Simulation summary

- beryllium selenide (BeSe) (space group F-43m), cleavage fracture on (111) planes, cleaved between atomic layers 2.24 Å apart, one surface Be-terminated and the other Se-terminated: r2SCAN traction (at a rigid opening of 1.05 Å) 17.0 GPa, traction (at a rigid opening of 1.4 Å) 14.3 GPa, traction (at a rigid opening of 1.9 Å) 10.1 GPa, traction (at a rigid opening of 2.6 Å) 4.20 GPa, traction (at a rigid opening of 3.6 Å) 1.30 GPa